Simulation summary

compound  symmetry  functional  remark  result
Pt(100) [Fm3̄m] on a SrMnO₃(100) [Pm3̄m] substrate  -  r2SCAN+rVV10  this method failed a lab check: work of separation  work of separation 2.71 J/m^2
Sn₀.₁₂₅Ge₀.₈₇₅/Si₀.₈₇₅Ge₀.₀₃₁₂₅Sn₀.₀₉₃₇₅ interface (substrate: Ge₀.₉Sn₀.₁(001))  -  HSE06 + SOC  -  E_c(Si0.875Ge0.03125Sn0.09375) - E_c(Sn0.125Ge0.875) -0.399 eV; E_v(Sn0.125Ge0.875) - E_v(Si0.875Ge0.03125Sn0.09375) 0.448 eV; theoretical E_g(Sn0.125Ge0.875) 0.280 eV; theoretical E_g(Si₀.₈₇₅Ge₀.₀₃₁₂₅Sn₀.₀₉₃₇₅) 0.329 eV
monoclinic Mg₃Se₂S  Cc  r²SCAN  -  density 2.91 g cm⁻³; decomposition energy ΔE_d (compound minus competing phases) 18 meV atom⁻¹; cohesive energy per atom 3.71 eV atom⁻¹
Mg₂GeO₄(110) [Fd3̄m] on a ZnAl₂O₄(110) [Fd3̄m] substrate  -  r2SCAN+rVV10  -  work of separation 4.69 J/m^2; shortest nearest-neighbor distance across the interface 1.76 angstrom; potential step due to the interface dipole -0.615 eV
CsAu(110) [Pm3̄m] deposited on BaSnO₃(110) [Pm3̄m]  -  r2SCAN+rVV10 with HSE06 band edges  -  E_v(CsAu) - E_v(BaSnO₃) 2.12 eV; E_c(CsAu) - E_c(BaSnO₃) 0.607 eV
MoO₂(100) [P2₁/c] on a Si₂N₂O(010) [Cmc2₁] substrate, coincidence cell 3  -  r2SCAN+rVV10  -  shortest nearest-neighbor distance across the interface 1.66 angstrom; potential step due to the interface dipole -1.57 eV
Cr₃Si/Ge(111)  -  r2SCAN with HSE06 band edges  -  φ_Bn 0.598 eV; φ_Bp 0.0542 eV
CuBS₂(103) [I4̄2d] on an Al₄CO₄(110) [Cmc2₁] substrate  -  r2SCAN+rVV10  -  work of separation 0.915 J/m^2; shortest nearest-neighbor distance across the interface 1.31 angstrom; potential step due to the interface dipole 1.03 eV
Au(111) [Fm3̄m] on a Ba₂TiSi₂O₈(100) [P4bm] substrate  -  r2SCAN+rVV10  -  shortest nearest-neighbor distance across the interface 2.19 angstrom; potential step due to the interface dipole 1.53 eV
ZnSe/Cd₀.₄₃₇₅Zn₀.₅₆₂₅Se interface (substrate: ZnSe(001))  -  HSE06 + SOC  -  E_c(Cd0.4375Zn0.5625Se) - E_c(ZnSe) -0.457 eV; E_v(ZnSe) - E_v(Cd0.4375Zn0.5625Se) -0.105 eV; theoretical E_g(ZnSe) 2.32 eV; theoretical E_g(Cd0.4375Zn0.5625Se) 1.76 eV
KF(100) [Fm3̄m] deposited on Na₃PaF₈(001) [I4/mmm]  -  r2SCAN+rVV10 with HSE06 band edges  -  E_v(KF) - E_v(Na₃PaF₈) 0.669 eV; E_c(KF) - E_c(Na₃PaF₈) 2.76 eV
Im-3m Li(100) on F-43m GaN(110)  -  r2SCAN+rVV10 with HSE06 band edges  this method failed a lab check: a barrier's change between two metals on one substrate  φ_Bn 0.967 eV; φ_Bp 2.04 eV
ZnSiN₂(100) [Pna2₁] deposited on ZnGeN₂(100) [Pna2₁]  -  r2SCAN+rVV10 with HSE06 band edges  -  E_v(ZnSiN₂) - E_v(ZnGeN₂) -0.439 eV; E_c(ZnSiN₂) - E_c(ZnGeN₂) 1.18 eV
TiGe₂(010) [Fddd] on an In(101) [I4/mmm] substrate  -  r2SCAN+rVV10  -  work of separation 1.43 J/m^2; shortest nearest-neighbor distance across the interface 2.76 angstrom; Φ(TiGe₂) − Φ(In) 0.643 eV
P-3m1 Ag2BaS2(0001) on F-43m InP(111)B  -  r2SCAN+rVV10 with HSE06 band edges  -  E_v(Ag₂BaS₂) - E_v(InP) -1.09 eV; E_c(Ag₂BaS₂) - E_c(InP) -0.485 eV
Bi₂TeO₆(010) [Cmce] deposited on BeSe(110) [F4̄3m]  -  r2SCAN+rVV10 with HSE06 band edges  -  E_v(Bi₂TeO₆) - E_v(BeSe) -1.62 eV; E_c(Bi₂TeO₆) - E_c(BeSe) -1.99 eV
Mg₀.₆₈₇₅Cd₀.₃₁₂₅Te/MgTe interface (substrate: Cd₀.₈₁₂₅Mg₀.₁₈₇₅Te(110))  -  HSE06 + SOC  -  E_c(MgTe) - E_c(Mg0.6875Cd0.3125Te) 0.376 eV; E_v(Mg0.6875Cd0.3125Te) - E_v(MgTe) 0.225 eV; theoretical E_g(Mg0.6875Cd0.3125Te) 2.31 eV; theoretical E_g(MgTe) 2.91 eV
Ta(100) [Im3̄m] on a BN(110) [F4̄3m] substrate  -  r2SCAN+rVV10  this method failed a lab check: work of separation  work of separation 2.59 J/m^2
Si/Ge₀.₆₅₆₂₅Si₀.₃₄₃₇₅ interface (substrate: Si(001))  -  HSE06 + SOC  -  E_c(Ge0.65625Si0.34375) - E_c(Si) 0.234 eV; E_v(Si) - E_v(Ge0.65625Si0.34375) -0.690 eV; theoretical E_g(Si) 1.12 eV; theoretical E_g(Ge0.65625Si0.34375) 0.667 eV
In₀.₄₃₇₅Ga₀.₅₆₂₅As₀.₉₃₇₅Sb₀.₀₆₂₅/In₀.₄₃₇₅Al₀.₃₇₅Ga₀.₁₈₇₅As interface (substrate: In₀.₉₃₇₅Al₀.₀₆₂₅P(001))  -  HSE06 + SOC  -  E_c(In₀.₄₃₇₅Al₀.₃₇₅Ga₀.₁₈₇₅As) - E_c(In₀.₄₃₇₅Ga₀.₅₆₂₅As₀.₉₃₇₅Sb₀.₀₆₂₅) 0.374 eV; E_v(In₀.₄₃₇₅Ga₀.₅₆₂₅As₀.₉₃₇₅Sb₀.₀₆₂₅) - E_v(In₀.₄₃₇₅Al₀.₃₇₅Ga₀.₁₈₇₅As) 0.301 eV; theoretical E_g(In₀.₄₃₇₅Ga₀.₅₆₂₅As₀.₉₃₇₅Sb₀.₀₆₂₅) 0.572 eV; theoretical E_g(In₀.₄₃₇₅Al₀.₃₇₅Ga₀.₁₈₇₅As) 1.25 eV
Pt(100) [Fm3̄m] on a Mg₂NF(001) [I4₁/amd] substrate  -  r2SCAN+rVV10  this method failed a lab check: work of separation  work of separation 2.11 J/m^2
Fm-3m Ag(111) on P63/mcm Hf5Ge3(0001)  -  r2SCAN+rVV10  -  work of separation 2.71 J/m^2; shortest nearest-neighbor distance across the interface 2.73 angstrom; Φ(Ag) − Φ(Hf₅Ge₃) 1.13 eV
Ag(111) [Fm3̄m] on a Pd(111) [Fm3̄m] substrate, coincidence cell 4  -  r2SCAN+rVV10  -  work of separation 3.34 J/m^2; shortest nearest-neighbor distance across the interface 2.81 angstrom; Φ(Ag) − Φ(Pd) -0.575 eV
HfTe₂(0001) [P3̄m1] on a Rh₂P(111) [Fm3̄m] substrate  -  r2SCAN+rVV10  -  work of separation 1.27 J/m^2; shortest nearest-neighbor distance across the interface 2.63 angstrom; Φ(HfTe₂) − Φ(Rh₂P) 0.106 eV
SrFI on ZrSe3  -  HSE06 with r2SCAN's spin-orbit shift  -  theoretical E_g(ZrSe₃) 1.22 eV; theoretical E_g(SrFI) 5.42 eV
Sb(0001) on Li-ended LiAlO2(101) (γ-LiAlO2 structure)  -  r2SCAN+rVV10  -  interlayer distance at the interface 2.45 angstrom
Gd₃BiO₃(100) [C2/m] on a GaAs(110) [F4̄3m] substrate  -  r2SCAN+rVV10  -  work of separation 1.20 J/m^2; shortest nearest-neighbor distance across the interface 1.98 angstrom; potential step due to the interface dipole -1.27 eV
CuTi on amorphous HfO2  -  r²SCAN  a learned potential made the glass  Φ_m,vac (separated metal slab) 3.56 eV; unrelaxed work of separation 3.40 J/m^2
NaH(100) [Fm3̄m] on a ZnO(101̄0) [P6₃mc] substrate  -  r2SCAN+rVV10  -  work of separation 1.21 J/m^2; shortest nearest-neighbor distance across the interface 1.69 angstrom; potential step due to the interface dipole -2.60 eV
BaO(100) [Fm3̄m] with a Pt(100) [Fm3̄m] overlayer  -  r2SCAN+rVV10 with HSE06 band edges  this method failed a lab check: a barrier's change between two metals on one substrate  φ_Bn 0.873 eV; φ_Bp 2.35 eV
Fm-3m Al(110) on P-3m1 Ac2O3(01-11)  -  r2SCAN+rVV10  this method failed a lab check: work of separation  work of separation 1.22 J/m^2
ScPt(110) [Pm3̄m] on a ScAlO₃(110) [Pnma] substrate  -  r2SCAN+rVV10  -  shortest nearest-neighbor distance across the interface 1.97 angstrom; potential step due to the interface dipole 0.0288 eV